Computed values

CuAu-ordered Ga0.5Al0.5As in P-4m2, Pt_i defect, ordered phase of the alloy by DD-RSH-CAM => shortest Pt–Ga separation, defect charge 0 2.39 Å